| Formula | Symmetry | Case | Method | Remark | Result |
|---|---|---|---|---|---|
| Al(CH2CHCH2)I(ads) → AlI(ads) + CH2CHCH2(ads) on NiAl(100) with Al termination | - | - | r2SCAN+rVV10//rev-vdW-DF2 | this method puts whole depositions too far uphill | energy of reaction with all species adsorbed separately -0.79 eV |
| WH2(O)F2 + H2 → WH3(O)F + HF (gas-phase protonolysis) | - | - | PBE0-D3(BJ)//ωB97X-D3(BJ) (ωB97X-V for some structures) | the same calculation in ωB97M-V missed its lab check on activation energies | enthalpy barrier at 298 K with respect to the free reactants on the singlet potential energy surface 98.7 kJ mol⁻¹ |
| isolated Co adatom on Cu(110) under 1.5% biaxial compressive strain | - | - | RPBE | the same calculation in r2SCAN+rVV10 missed its lab check on metal adatoms | E_b of the adatom relative to the free atom (negative = bound) -2.978 eV |
| GaP (gallium monophosphide) | No. 216 | In replacing Ga at a full screw dislocation, Burgers vector 1/2⟨110⟩, line along ⟨110⟩, core structure: glide set, reconstructed with a double period, one defect per 15.4 Å of line | r2SCAN | - | shortest interatomic distance from In in the bulk crystal (charge state 0) 2.50 Å; Löwdin partial charge of In in the bulk for the 0 charge state 0.32 e; V_rel in bulk (charge state 0) 10.0 Å³ |
| clean molybdenum (110) surface | - | ordered monolayer of the sulfonic acid C10H5F17O3S (R-SO3H → RSO3* + ½ H2, R = 1H,1H,2H,2H-perfluorodecyl) | r2SCAN+rVV10 on rev-vdW-DF2 geometries | this kind of calculation missed its lab check | optimal packing density among 2.38, 2.86 and 3.58 (lowest energy per molecule) 2.86 molecules/nm² |
| wurtzite aluminium nitride | - | titanium on the aluminum site complexed with the hydrogen interstitial, charge -2, spin 1, about Cs symmetry, nucleus: Al with 4 N at 1.85 to 1.90 Å, 3.13 Å from the atom with the most spin | HSE06 | the isotropic part lacks core polarization | a_iso(²⁷Al) 7.40 MHz; axial part b of the aluminum-27 hyperfine interaction (A∥ = A_iso + 2b) 0.37 MHz |
| OH-terminated α-cristobalite SiO2(101) with 4.9 OH nm⁻² as single silanols | - | reaction Zn-O-H* + SiH(NMe2)3 → Zn-O-SiH(NMe2)2* + HNMe2 (next cycle's ligand exchange; following O-H* + ZnMe2 → O-ZnMe* + CH4 and then O-ZnMe* + H2O → O-Zn(OH)* + CH4; the grafted Zn is bonded to one O and one OH of the surface), 1.63 nm² supercell | HSE06-D3(BJ)//r2SCAN+rVV10 with a ωB97M-V cluster correction | r2SCAN+rVV10 missed its lab check on barriers; a higher saddle may lie on the way; other bonds change too; the barrier may be largely the molecule's release from another site; the reference surface relaxed to a lower form | E_a (from the adsorbed state) 0.27 eV; overall energy barrier including desorption (largest rise from any state to a subsequent one) 0.29 eV |
| the aqueous cleavage of the Si-N bond of Si(CH3)(NH2)2-NHSiH3 (a cluster model of SiCN) by HO2⁻ (keeping its O-O bond) | - | 3 further explicit waters, etchant at 1 mol/L, associative path | LC-ωPBE-D3(BJ)/SMD//B3LYP-D4 | this method missed its lab check | ΔG of the reactant complex vs. separated reactants (25 °C) 12.8 kJ mol⁻¹; Gibbs free energy of the first transition state (Si-O bond formation) relative to the separated reactants at 25 °C 44.0 kJ mol⁻¹; ΔG of the first intermediate (adduct) vs. separated reactants at 25 °C 44.3 kJ mol⁻¹; Gibbs free energy of the second transition state (H transfer) relative to the separated reactants at 25 °C 65.4 kJ mol⁻¹; relative Gibbs energy of the adduct INT2 (25 °C, separated reactants as zero) 63.5 kJ mol⁻¹; Gibbs free energy of the product complex relative to the separated reactants at 25 °C -9.9 kJ mol⁻¹ |
| 4H-carborundum | No. 186 | aluminum on the carbon site, h configuration on the C sublattice, M(q = +1) = 2 μ_B, M(q = 0) = 1 μ_B | DD-r2SCAN | the same atoms are lower as another defect; the spin is unsure | generalized coordinate change ΔQ, charge states +1/0 0.84 amu^½ Å; max. atomic displacement, +1/0 0.07 Å |
| amorphous GaZnO_x (Ga/Zn = 2/1) | - | Zn atom (bonded to 4 O at 1.93 to 2.31 Å), quenched structure 3, no defects | HSE06 on r2SCAN geometries | such values missed their lab check; a learned potential made the glass | C_Q (e²qQ/h) of ⁶⁷Zn 34.4 MHz |
| adsorbed Al(CH3)3 on Ru(0001) bearing 1.3 preadsorbed 1,1,1,5,5,5-hexafluoroacetylacetonate (hfac) groups per nm² | - | 1.59 nm² cell, hfac: hexafluoroacetylacetonate | rev-vdW-DF2 | an adsorbed state may be short-lived | minimum bond length from adsorbed-species aluminum to surface ruthenium 2.49 Å; minimum bond length from adsorbed-species carbon to surface ruthenium 2.34 Å; d_max(Al-C) within the adsorbate 2.10 Å; d(Al–H) in the adsorbate 2.00 Å |
| H_i near the o-HfO2(100)/a-SiO2 interface | - | within amorphous SiO2, 6.4 Å off interface 1, attached to 1 O in charge state q = +1, to 1 Si in charge state q = -1 | HSE06 | one site in one model; the H stays a proton, with its electrons on the stack's own atoms; this method missed its lab check | A_iso(29Si) of the atom with the highest spin population, q = 0 -1238.8 MHz |
| amorphous InGaZnO_x (In/Ga/Zn molar ratio 1/2/1) | - | Ga atom (bonded to 4 O; 3.61 Å from the defect) at interstitial H (charge +1; as a hydroxyl; nearest metals Ga at 2.4 Å, Ga at 2.5 Å, Zn at 2.9 Å, In at 3.1 Å and Ga at 3.2 Å) | HSE06 on r2SCAN geometries | such values missed their lab check; a learned potential made the glass | ⁷¹Ga NMR quadrupolar coupling parameter C_Q -7.6 MHz |
| amorphous InZnO_x (In/Zn = 1/2) | - | O atom (bonded to 4 Zn at 1.91 to 1.97 Å), quenched structure 3, no defects | r2SCAN | such values missed their lab check; a learned potential made the glass | ¹⁷O quadrupole coupling C_Q (eQV_zz/h) -1.76 MHz; electric field gradient asymmetry parameter 0.74 |
| BeTe (beryllium telluride) | No. 216 | (100) cleavage, fracture surfaces ending in Be and Te layers respectively, originally 1.42 Å apart | r2SCAN+rVV10 on r2SCAN geometries | not checked against measurements; the clean faces are a reconstruction, which may need heat to form; may depend on the slab's thickness | relaxed work of separation W_sep in the 1×1 surface cell (both surfaces combined) 3.54 J m⁻² |
| Be interstitial in a-Ta40W35Si25 | - | inserted into the largest voids, then relaxed, average over sites | RPBE on r2SCAN geometries | the same calculation in r2SCAN missed its lab check; a learned potential made the glass; the glass settled further at some sites; single hops understate the barrier to diffusion | lowest single-hop migration barrier 1.36 eV; saddle-point solution energy of the lowest-barrier hop vs. bulk Be 1.26 eV |
| hexagonal gallium mononitride | - | manganese on the gallium site complexed with tin on the gallium site, charge 0, spin 5/2, about C1 symmetry, nucleus: Ga with 4 N at 1.90 to 1.96 Å, 3.17 Å from the atom with the most spin, mean of 2 alike | PBEsol on HSE06 geometries | - | ⁶⁹Ga nuclear quadrupole coupling eQV_zz/h -10.2 MHz; spin density integrated over the atom's Voronoi cell 0.013 electrons |
| wurtzite ZnO with Na on 25% of the cation sites and Al on 25% of the cation sites | - | stress-free, one quasi-random Zn24Na12Al12O48 cell, uniform polarization reversal through the layered hexagonal structure | HSE06 on r2SCAN+rVV10 geometries | not checked against measurements | barrier height for polarization switching 74.0 meV per formula unit |
| gas-phase abstraction Rh(C2H4)2(acac) + F → Rh(CH3C(O)CHC(CH2)O)(C2H4)2 + HF | - | acac: acetylacetonate | transition-state theory with Eckart tunneling on r2SCAN-D4//ωB97X-D3(BJ) | not checked against measurements; in ωB97M-V at 300 °C it's limited by collisions, so only an upper bound; overstated, as the saddle lies below the reactants | log10 of the bimolecular rate constant in cm³/(molecule·s) at 100 °C (high-pressure limit) -9.3; log10 of the bimolecular rate constant in cm³/(molecule·s) at 200 °C (high-pressure limit) -9.2; log10 of the bimolecular rate constant in cm³/(molecule·s) at 300 °C (high-pressure limit) -9.2; log10 of the bimolecular rate constant in cm³/(molecule·s) at 400 °C (high-pressure limit) -9.2 |
| amorphous In-Ga oxide (In:Ga = 1:2) | - | O atom (neighbours Ga at 1.85 Å (which has 4 O), Ga at 1.97 Å (4 O), Ga at 2.35 Å (5 O), In at 2.42 Å (6 O); 2.65 Å from the defect) at an O vacancy (charge +1; the missing O was bonded to 1 In and 2 Ga; nearest metals Ga at 2.0 Å, In at 2.0 Å, Ga at 2.5 Å, Ga at 3.0 Å and Ga at 3.4 Å) | r2SCAN | not checked against measurements; a learned potential made the glass; this form is never the stable one in HSE06 | isotropic component of the ¹⁷O hyperfine tensor -39.6 MHz; ¹⁷O HFC tensor principal value of least magnitude -30.9 MHz; principal value of A(¹⁷O) with the second-largest magnitude -31.2 MHz; largest-magnitude ¹⁷O A-tensor principal component -56.8 MHz |
| amorphous GaZnO_x (Ga/Zn = 1/5) | - | Ga atom (bonded to 4 O; 3.25 Å from the defect) at an O vacancy (charge +2; the missing O was bonded to 1 Ga and 3 Zn; nearest metals Ga at 2.0 Å, Zn at 2.1 Å, Zn at 2.6 Å, Zn at 2.7 Å and Ga at 3.2 Å) | HSE06 on r2SCAN geometries | such values missed their lab check; a learned potential made the glass | ⁷¹Ga NMR quadrupolar coupling parameter C_Q 28.4 MHz |
| Si3N4 film on the Si(001) substrate | - | Si atom (bonded to 1 H at 1.61 Å and 3 Si at 2.32 to 2.34 Å; bonded to the added H; 9.1 Å into the Si from the other interface) at interstitial H (charge +1; 8.3 Å into the Si from the interface) in a stack | HSE06 ΔSCF | atoms' shifts narrowly missed their lab check; one small model of the interface; the frozen core made Si's shifts 12% too large in test molecules | ΔBE(Si 2p) vs. the interior mean of defect-free Si 1.08 eV |
| β-gallium sesquioxide | No. 12 | lithium on the gallium site complexed with a vacant oxygen site, charge 0, on the O site with 3 Ga at 1.84 to 1.94 Å and the Ga site with 4 O at 1.84 to 1.87 Å, atom: Ga with 5 O at 1.89 to 2.03 Å, 2.2 Å from the defect | PBEsol ΔSCF on r2SCAN geometries | such values missed their lab check, which had only other elements | Ga 2p core-level shift relative to the same site in the perfect crystal 0.63 eV; Ga 2p binding energy minus its site-averaged value in the defect-free lattice 0.56 eV |
| SiH3SiH2SiH2 on Si-terminated NbSi2(10-12) with 3.9 preadsorbed N(CH3)2 per nm² | - | surface cell area 1.53 nm² | optB88-vdW//rev-vdW-DF2 | the same calculation in rev-vdW-DF2 missed its lab check on clean surfaces; the layer rearranges into a higher form than its reference, and a lower one may exist; an adsorbate has partly split; an adsorbed state may be short-lived | formation energy w.r.t. SiH4(g) + H2(g) -0.35 eV; change in adsorption energy relative to the clean surface (positive = weaker binding) 1.06 eV |
| cubic Y2O3 | Ia-3 | Ca on Y's site next to N on O's site, charge +2, spin 1, on the Y site with 6 O at a mean 2.28 Å, about C1 symmetry, nucleus: N with 1 O at 1.26 Å, 1 Ca at 2.45 Å and 2 Y at 2.67 to 2.70 Å, part of the defect and with the most spin | DD-PBE0 on HSE06 geometries | - | ¹⁴N Fermi contact hyperfine constant 20.1 MHz; axial part b of the ¹⁴N hyperfine interaction (A∥ = a_iso + 2b) -18.5 MHz; quadrupolar coupling constant C_Q for nitrogen-14 1.98 MHz; spin density integrated over the atom's Voronoi cell 1.323 electrons |
| bare Al(111) surface | - | O atom (in CH2O; bonded to C, and to 2 Al of the surface) of the adsorbed product of the step OMe* → H2C=O* + H* (earlier: OMe is adsorbed alone), coverage = 0.91/nm2 | r2SCAN ΔSCF on r2SCAN+rVV10 geometries | its lab check passed, but had no case like this; the product may have lower forms | O 1s core-level binding energy (CLBE, Fermi-level reference, aligned to one measured peak) 531.89 eV |
| Ge at the Mo(110)/β-Si3N4(0001) coincidence interface | - | areal solute density 1/1.05 nm⁻², commensurate 15:2 surface cells, θ = 19.5°, ε(Si3N4) = 3.6%, 1.5% | r2SCAN | not checked against measurements; an idealized interface, with no sites tried inside the Si3N4; the fracture surfaces are metastable; the parted face has a broken bond, near which the guest sits; includes a transfer of charge that parted faces wouldn't have | free-surface segregation energy of a substitutional solute in bulk molybdenum, segregated to the Si3N4 fracture surface (negative if bound) -1.34 eV |
| reconstructed bare β-Si3N4(0001) | - | recoil ejection of Si from the surface, one trajectory, Si atom with 3 Si-N bonds to the surface, 0.66 Å down from the highest atom, given 22.33 eV at 50° from the outward surface normal, random unshadowed azimuth, cell area 1.50 nm², T = 0 K | r2SCAN molecular dynamics | - | change in potential energy ΔU at t = 6.87 fs 4.24 eV; change in potential energy ΔU at t = 13.76 fs 5.16 eV; change in potential energy ΔU at t = 19.99 fs 6.27 eV; change in potential energy ΔU at t = 26.7 fs 7.92 eV; change in potential energy ΔU at t = 34.34 fs 9.78 eV; change in potential energy ΔU at t = 45.14 fs 11.45 eV |
| cubic boron monoarsenide | - | zinc on the boron site, most stable geometry for each charge state | HSE06 | not checked against measurements | isotropic elastic dipole in charge state -1 with the Fermi level at the VBM (positive for lattice expansion) 13.2 eV |
| bare W(110) surface | - | surface W atom (bonded to H and 10 W, and to C and Pt of the adsorbate; 0.1 Å above the adsorbate-free surface's top heavy atom) beside intact adsorbed Pt(MeCp)Me3, coverage = 0.88/nm2 | RPBE ΔSCF on r2SCAN+rVV10 geometries | its lab check passed, but had no case like this; partly dissociated, with a bond stretched by over 18%; at best metastable, as a reacted form is lower | W 4f7/2 core-level binding energy (CLBE, Fermi-level reference, aligned to one measured peak) 31.41 eV; W 4f7/2 CLS relative to the substrate component 0.02 eV |
| layered hexagonal GaN co-doped with 12.5 cat% Mg and 12.5 cat% Ge, held flat | - | zero stress, one Ga36Mg6Ge6N48 special quasirandom structure (SQS) | PBEsol | not checked against measurements | lattice constant a 3.341 Å; lattice constant c 4.615 Å |
| gas-phase dissociative ionization e⁻ + InMe2(SMe) → InMe2 + SMe⁺ (rearranged) + 2 e⁻ | - | - | ωB97M-V//ωB97X-D3(BJ) | not checked against measurements | 0 K thermochemical threshold energy 10.99 eV |